## Sc2GeSiO7 [Cm, #8]
MACE-MPA-0 (machine-learned potential) results
mean atomic volume: 12.3 Å3/atom